formula	system	method	remark	result
bare Rh(111)	reaction OMe* → O* + CH3* (ligand's decomposition on a metal; following MeOH → OMe* + H), 0.99 nm² cell	RPBE//r2SCAN+rVV10	its electronic state is in doubt; r2SCAN+rVV10's magnetism here may be an artefact	activation barrier 1.44 eV; reverse barrier 1.34 eV
4H-SiC(0001̄) with all other sites capped by H	reaction PH2* → PH* + H* (decomposition of an adsorbed fragment; the group's H moves to a surface C atom that is two bonds from its site) at two neighbouring top atoms (C-PH2 and bare C), 0.98 nm² cell	HSE06-D3(BJ)//r2SCAN+rVV10 with a ωB97M-V cluster correction	r2SCAN+rVV10 missed its lab check on barriers	activation barrier 0.66 eV; reverse barrier 1.66 eV
Br-terminated Ge(100)-(2×1) (one Br per dimer atom)	etch step (*Ge)GeBr3 → *GeBr + GeBr2(g) (GeBr2 leaving; once the site has reacted with 2 Br2), 1.28 nm² cell	rev-vdW-DF2//r2SCAN+rVV10	r2SCAN+rVV10 missed its lab check on barriers; includes the strain of a crowded layer	activation barrier 0.18 eV
otherwise clean 1 ML Ge/Si(001)-(2×1)	reaction SiH2* → Si* + H2(g) (elimination from an adsorbed fragment; the group's H leaves with one of its own H atoms) bridging neighbouring atoms of two dimers in one row (Ge and Ge), 2.36 nm² cell	rev-vdW-DF2//r2SCAN+rVV10	not checked against measurements; the reference surface relaxed to a lower form	activation barrier 1.83 eV; reverse barrier (from the adsorbed products) 0.99 eV
bare W(110) slab	reaction OctSH → C8H17S* + H* (by S-H scission; OctSH = 1-octanethiol), 1.48 nm² cell	optB88-vdW//r2SCAN+rVV10	r2SCAN+rVV10 missed its lab check on barriers; crowded by its periodic images	activation barrier (from the adsorbed state) 0.26 eV; transition-state energy (relative to the separated reactants) -2.04 eV
clean Si(001)-2×1 with +3.0% in-plane biaxial strain	reaction Te (adatom) + Si (top layer) → Te (top layer) + Si (adatom) (an adatom's exchange into the top layer), 2.51 nm² cell	rev-vdW-DF2//r2SCAN+rVV10	not checked against measurements; a bare dimer is flat rather than buckled in some state; its electronic state is in doubt; on this stretched face a flat dimer may be lower	activation barrier (from the start of the path) 1.19 eV; reverse barrier 1.36 eV; overall barrier (largest rise from any state to a later one) 1.85 eV
adsorbate-free Si(001)-(2×1)	reaction SiF4(g) → SiF3* + F* (dissociative adsorption; the two halves go to the two atoms of one dimer) at whichever two nearby dimer atoms give the lowest path (bare Si and bare Si), 2.36 nm² cell	HSE06-D3(BJ)//r2SCAN+rVV10	r2SCAN+rVV10 missed its lab check on barriers	activation barrier (from the adsorbed state) 0.46 eV; transition-state energy (relative to the separated reactants) 0.09 eV; reverse barrier 1.94 eV; overall barrier (largest rise from any state to a later one) 0.46 eV
β-ZrF4(100) with one added ZrF4 unit	ligand transfer F* + Hacac → acac* + HF, which hands acac to the added Zr atom (originally bonded to 6 F), 1.54 nm² cell	RPBE//r2SCAN+rVV10	r2SCAN+rVV10 missed its lab check on barriers; a higher saddle may lie on the way; a lower path may exist; a surface atom is also pulled from its site; the barrier may be largely the molecule's release from another site; the saddle may be that of another motion	activation barrier (from the adsorbed state) -0.31 eV; transition-state energy (relative to the separated reactants) -0.10 eV; reverse barrier (from the adsorbed products) 0.30 eV; overall barrier (largest rise from any state to a later one, desorption included) 0.21 eV
bare InN(101̄0)	reaction Be (adatom) + In (top layer) → Be (top layer) + In (adatom) (an adatom's exchange into the top layer), 1.61 nm² cell	RPBE//r2SCAN+rVV10	not checked against measurements; a carrier lies partly on the slab's underside	activation barrier 0.79 eV; reverse barrier 2.52 eV
α-cristobalite SiO₂(101) with 4.9 Q3 silanols per nm²	etch step (*NH)3SiF + HF(g) → (*NH)2SiF2 + *NH2 (HF breaking the Si-N back bond; NH in place of three of the site's O neighbours), 1.63 nm² cell	HSE06-D3(BJ)//r2SCAN+rVV10	r2SCAN+rVV10 missed its lab check on barriers	activation barrier (from the adsorbed state) 1.14 eV; transition-state energy (relative to the separated reactants) 0.51 eV; reverse barrier 0.94 eV
bare Pt(111) slab	reaction Mo(PhEt)2 → C16H19Mo* + H* (by C-H scission; Mo(PhEt)2 = bis(ethylbenzene)molybdenum), 1.07 nm² cell	r2SCAN+rVV10	this method missed its lab check on barriers; crowded by its periodic images; the adsorbed molecule has a nearly broken bond	activation barrier (from the adsorbed state) 1.10 eV
amorphous WO₃ with an OH density of 4.1 nm⁻², as a model of native W oxide	reaction AcOH → OAc* + H* (by O-H scission; AcOH = acetic acid), 1.46 nm² cell	HSE06-D3(BJ)//r2SCAN+rVV10	r2SCAN+rVV10 missed its lab check on barriers; a higher saddle may lie on the way; an unconfirmed saddle; one patch of a glass that a learned potential made	activation barrier (from the adsorbed state) 0.79 eV; transition-state energy (relative to the separated reactants) -0.19 eV
hydroxylated monoclinic HfO₂(001) with 7.6 bridging OH/nm²	reaction O-Hf(NEtMe)3* + H2O → O-Hf(NEtMe)2(OH)* + HNEtMe (co-reactant's ligand exchange; following O-H* + Hf(NEtMe)4 → O-Hf(NEtMe)3* + HNEtMe; the grafted Hf is bonded to two O and one OH of the surface), 1.06 nm² cell	HSE06-D3(BJ)//r2SCAN+rVV10	r2SCAN+rVV10 missed its lab check on barriers; a higher saddle may lie on the way; the barrier may be largely the molecule's release from another site	activation barrier (from the adsorbed state) 0.91 eV; transition-state energy (relative to the separated reactants) 0.02 eV; reverse barrier (from the adsorbed products) 1.06 eV
clean Si₀.₂₅Ge₀.₇₅(001)-(2×1) surface, pseudomorphically strained to Si (−3.0% strain)	reaction AsH3(g) → AsH2* + H* (dissociative adsorption) at the two atoms of one dimer (bare Si and bare Si), 2.36 nm² cell	rev-vdW-DF2//r2SCAN+rVV10	r2SCAN+rVV10 missed its lab check on barriers; one random arrangement of the alloy	activation barrier (from the adsorbed state) 0.56 eV; transition-state energy (relative to the separated reactants) -0.16 eV; reverse barrier 1.95 eV
hydroxylated bixbyite In₂O₃(111) with 3.4 bridging OH/nm²	reaction O-H* + ZnMe2 → O-ZnMe* + CH4 (first ligand exchange), 1.78 nm² cell	rev-vdW-DF2//r2SCAN+rVV10	r2SCAN+rVV10 missed its lab check on barriers	activation barrier (from an intermediate) 0.81 eV; transition-state energy (relative to the separated reactants) 0.00 eV; reverse barrier (from the adsorbed products) 0.82 eV; overall barrier (largest rise from any state to a later one, desorption included) 0.81 eV
bare Mo(110)	reaction C2H5S* + H2 → C2H6S + H* at a full inhibitor layer of diethyl sulfide (bound by Et2S → C2H5S* + C2H5*; 2.6 per nm²), 1.54 nm² cell	rev-vdW-DF2//r2SCAN+rVV10	r2SCAN+rVV10 missed its lab check on layers' densities and losses; the reference surface relaxed to a lower form; the saddle may be that of another motion	activation barrier (from the adsorbed state) 0.58 eV; transition-state energy (relative to the separated reactants) 0.51 eV; largest barrier from a minimum on the path itself 1.63 eV
β-Si3N4(0001) with 6.0 NH2 and 6.0 NH per nm²	etch step (*N)2(*NH)GeF + HF(g) + H2O(g) → (*N)2GeF2···*NH2 + H2O(g) (HF adding across the Ge-N back bond (to *NH), with H2O as the proton's relay; Ge in place of the reacting Si atom), 1.50 nm² cell	r2SCAN+rVV10	this method missed its lab check on barriers	activation barrier (from the adsorbed state) 1.01 eV; transition-state energy (relative to the separated reactants) -0.24 eV; reverse barrier (from the adsorbed products) 0.64 eV; overall barrier (largest rise from any state to a later one, desorption included) 1.07 eV
hydroxylated (0001) surface of α-Al₂O₃ with a bridging OH density of 15.3 nm⁻²	reaction O-H* + SiMe3(OEt) → O-SiMe3* + EtOH (first ligand exchange), 1.37 nm² cell	r2SCAN+rVV10	this method missed its lab check on barriers	activation barrier (from the adsorbed state) 1.64 eV; transition-state energy (relative to the separated reactants) 0.81 eV; reverse barrier (from an intermediate) 0.18 eV; overall barrier (largest rise from any state to a later one, desorption included) 2.41 eV
Cu₂O(100) model of the Cu native oxide, with 5.6 bridging OH sites per nm²	reaction O-H* + MoCl5 → O-MoCl4* + HCl at a full inhibitor layer of (dimethylamino)trimethylsilane (bound by SiMe3(NMe2) + H* → SiC3H9* + C2H7N; 2.8 per nm²), 1.43 nm² cell	rev-vdW-DF2//r2SCAN+rVV10	not checked against measurements; an unconfirmed saddle; its electronic state is in doubt; the adsorbed precursor is ionized, so this holds only at about one per cell	activation barrier (from the adsorbed state) 2.39 eV
bare Cu(111)	reaction SiMe3(NMe2) → SiMe3* + NMe2* (dissociative adsorption), 0.88 nm² cell	RPBE//r2SCAN+rVV10	r2SCAN+rVV10 missed its lab check on barriers	activation barrier (from the adsorbed state) 2.22 eV; transition-state energy (relative to the separated reactants) 2.98 eV; reverse barrier 1.25 eV; overall barrier (largest rise from any state to a later one) 2.98 eV
bare Ru(0001)	reaction Ru(cymene)(chd) → Ru(cymene)* + chd* (Ru(cymene)(chd) = (1,3-cyclohexadiene)(p-cymene)ruthenium), 1.01 nm² cell	RPBE//r2SCAN+rVV10	r2SCAN+rVV10 missed its lab check on barriers; a higher saddle may lie on the way; crowded by its periodic images; the adsorbed molecule has a nearly broken bond	activation barrier (from the adsorbed state) 0.57 eV
hydroxylated m-ZrO₂(1̄11) with 4.5 bridging OH/nm²	reaction Mo(NMe2)4 → Mo(NMe2)3* + NMe2* (with further changes of bonds; Mo(NMe2)4 = tetrakis(dimethylamido)molybdenum), 1.33 nm² cell	r2SCAN+rVV10	this method missed its lab check on barriers; a lower path may exist; includes a rearrangement of the surface; its electronic state is in doubt	activation barrier (from the adsorbed state) 1.49 eV
TiN(111), with a full layer of O in the places of the next N, and H on one O in three	reaction O-H* + Ru(chd)(CO)3 → O-Ru(CO)3(chd·H)* (Ru(chd)(CO)3 = tricarbonyl(1,3-cyclohexadiene)ruthenium), 0.93 nm² cell	RPBE//r2SCAN+rVV10	r2SCAN+rVV10 missed its lab check on barriers	activation barrier (from the adsorbed state) 2.77 eV; transition-state energy (relative to the separated reactants) 3.02 eV
amorphous MoO₃ surface bearing 4.1 OH groups per square nanometer, a model of the native oxide on Mo metal	reaction Mo(CO)6 → Mo(CO)5* + CO, 1.46 nm² cell	rev-vdW-DF2//r2SCAN+rVV10	r2SCAN+rVV10 missed its lab check on barriers; from a constrained structure, not a true saddle; one patch of a glass that a learned potential made	activation barrier (from the adsorbed state) 1.35 eV; transition-state energy (relative to the separated reactants) 0.74 eV
clean (001) surface of GaAs in the c(4×4)α reconstruction	reaction Zn(CH3)2(g) → ZnCH3* + CH3* (dissociative adsorption; ZnCH3 goes to the Ga atom and CH3 to the As atom) at the two atoms of one dimer (bare Ga and bare As), the dimer is the middle one of its block, 1.28 nm² cell	rev-vdW-DF2//r2SCAN+rVV10	r2SCAN+rVV10 missed its lab check on barriers; a barrierless path may exist; a lower path may exist	activation barrier (from the adsorbed state) 0.60 eV; transition-state energy (relative to the separated reactants) 0.26 eV; reverse barrier (from an intermediate) 1.30 eV; overall barrier (largest rise from any state to a later one) 0.60 eV
pristine GaN(101̄0)	etch step COF2(g) → COF (on 1 Ga and 1 N) + F (on 1 Ga) (COF2 breaking its C-F bond), 0.99 nm² cell	RPBE//r2SCAN+rVV10	not checked against measurements; a barrierless path may exist; the path starts from an adduct; the saddle covers only a later part of the step	activation barrier (from the adsorbed state) 0.41 eV; transition-state energy (relative to the separated reactants) -0.70 eV
amorphous Si₂N₂O (1.7 NH₂/nm², 3.4 OH/nm², 3.4 NH/nm²)	reaction N-H* + Hf(NMe2)4 → N-Hf(NMe2)3* + HNMe2 (Hf(NMe2)4 = tetrakis(dimethylamido)hafnium), 1.18 nm² cell	r2SCAN+rVV10	this method missed its lab check on barriers; crowded by its periodic images; its edge-sharing tetrahedra may be unusually reactive; one patch of a glass that a learned potential made; the adsorbed molecule has a nearly broken bond; the saddle may be that of another motion; the slab has a lower form	activation barrier (from the adsorbed state) 0.41 eV
LaF₃ surface with (0001) orientation	ligand transfer F* + Hacac → acac* + HF, which hands acac to a top La atom (originally bonded to 9 F), 1.33 nm² cell	r2SCAN+rVV10	this method missed its lab check on barriers; a higher saddle may lie on the way; a lower path may exist; other bonds change too	activation barrier (from the adsorbed state) 1.05 eV; transition-state energy (relative to the separated reactants) -0.25 eV; reverse barrier (from the adsorbed products) 0.18 eV